Simulation summary

crystal, symmetry, case, functional, remark, result
tetragonal NaLiTlPO4, I-4, -, MACE-MPA-0 (machine-learned potential), -, elastic constant C44 15.65 GPa; ν (Hill average) 0.347; polycrystalline P-wave velocity 3.964 km/s; shear sound speed (polycrystalline) 1.918 km/s; Debye temperature from elastic wave velocities 266.4 K
monoclinic SnCo2SeS2, C2/m, -, DFT-HSE06, -, calculated bandgap energy 0.0 eV
CoNi4Cu2, C2/m, -, DFT-r2SCAN, -, density of states within about 0.2 eV of the Fermi energy 0.896 states/eV per atom; spin polarization around the Fermi energy -66.07 %; Voigt–Reuss–Hill shear modulus 84.22 GPa; isotropic Young's modulus in the Voigt–Reuss–Hill (VRH) scheme 221.6 GPa; largest atomic spin magnetic moment 2.033 μB; ν (Hill average) 0.316
tetragonal V5MnFe4, P4/mmm, -, AM05, -, density of states within about 0.2 eV of the Fermi energy 1.133 states/eV per atom; spin polarization around the Fermi energy 48.93 %; largest atomic spin magnetic moment 1.425 μB
MgCdHg4S2Se4, P1, -, DFT-PBEsol, -, cell volume per atom 27 A^3/atom
hexagonal VCo3, P63/mmc, "-3% biaxial strain in the (10-10) plane, other dimensions held", DFT-HSE06, -, calculated bandgap energy 0.0 eV
InGa2Al3As6, R3, -, DFT (LDA), -, ΔH_f -0.4 eV atom⁻¹
trigonal ZrSnPtSe6, P3m1, -, rSCAN, doubtful: it includes the strain energy of another functional's geometry, ΔH_f -0.8 eV atom⁻¹
tetragonal ZnNi3, I4/mmm, -, DFT-PBEsol, -, density of states within about 0.2 eV of the Fermi energy 1.190 states/eV per atom; average Fermi velocity 1.984 10⁵ m/s; spin polarization around the Fermi energy -59.52 %; largest atomic spin magnetic moment 0.466 μB
Ti2HfVN4, R3m, +3% biaxial strain in the (0001) plane, DFT-PBEsol, -, cell volume per atom 10 A^3/atom
trigonal Cd2SeTe, P3m1, +1.5% shear strain between [0001] and [11-20], DFT-PBEsol, -, strain-induced change in total energy 0.256 meV per atom; shear component of the stress tensor 0.176 GPa
tetragonal Cs2SCl2Br4, I4/mmm, -, PET-OMat-S+D3(BJ) (machine-learned potential), without LO-TO splitting, highest-frequency Γ mode without LO–TO splitting 310 1/cm
monoclinic ScMnCl5, C2/c, -, DFT-r2SCAN, -, cell volume per atom 28 A^3/atom
tetragonal ZrPt3, I4/mmm, on the lattice of ZrAl3, DFT (LDA), -, calculated bandgap energy 0.0 eV
Co2Cu3Ni3, Pm, -, DFT-HSE06, doubtful: it includes the strain energy of another functional's geometry, ΔH_f 0.0 eV atom⁻¹
tetragonal RbNa2MnO4, I-4, on the lattice of RbNa2ReO4, LDA+U, -, net magnetization 0.2 μB per atom
trigonal Mg3Cd3Se5Te, P3m1, -, PET-OMat-S (machine-learned potential), -, bulk modulus K 42 GPa
orthorhombic Ti2W3O12, Pbcn, on the lattice of In2W3O12, DFT-HSE06, -, largest atomic spin magnetic moment 0.759 μB
hexagonal CePtSi, P63/mmc, on the lattice of CeNiSi, DFT-r2SCAN, -, bulk modulus K 188 GPa
Ru7Pb3, C2/m, -, r2SCAN+SOC, -, density of states within about 0.2 eV of the Fermi energy 1.162 states/eV per atom
orthorhombic Ag2CdSnSe4, Aem2, -, DFT-PBEsol, -, cell volume per atom 27 A^3/atom
rhombohedral Ge3NO4F3, R3, -, DFT (LDA), -, calculated lowest direct band-gap energy E_dir 1.745 eV
VAu2, Cmcm, -, PBEsol+DMFT, -, largest lasting magnetic moment of any d shell in the paramagnetic regime 2.294 μB; max. d-shell μ_inst 2.774 μB
triclinic C32H30O8S2, P-1, at 1.5 GPa, DFT (LDA), doubtful, electron band mass 3.59 m₀
Ge3SeS5, R3, -, rev-vdW-DF2, -, ΔH_f -0.3 eV atom⁻¹
Au7Ag, Fm-3m, -, PET-OMat-S (machine-learned potential), -, cell volume per atom 18 A^3/atom
hexagonal Fe3As, P63/mmc, spins parallel, SOGGA, -, density of states within about 0.2 eV of the Fermi energy 0.948 states/eV per atom; spin polarization around the Fermi energy -21.45 %; largest atomic spin magnetic moment 1.990 μB
tetragonal Co4Al3Ge, P4/mmm, at 10 GPa, SevenNet-0 (machine-learned potential), -, cell volume per atom 11 A^3/atom
double perovskite Cs2NaSmCl6, -, -, r2SCAN-L, -, density of states within about 0.2 eV of the Fermi energy 0.874 states/eV per atom; spin polarization around the Fermi energy 100 %; largest atomic spin magnetic moment 5.022 μB
hexagonal La6FeBi2, P-62m, -, AM05, -, density of states within about 0.2 eV of the Fermi energy 1.387 states/eV per atom; spin polarization around the Fermi energy -8.21 %; largest atomic spin magnetic moment 1.171 μB
Li2CdGeSe2Te2, Aem2, -, PET-OMAD-S+D3(BJ) (machine-learned potential), -, cell volume per atom 26 A^3/atom
monoclinic Al2TaC2, C2/c, -, DFT-PBEsol, -, cell volume per atom 12 A^3/atom